First-principles data

crystal; space group; case; functional; computed smallest direct gap [eV]
Cd2GeSiAs4; I-4; at 1.5 GPa; HSE06; 1.072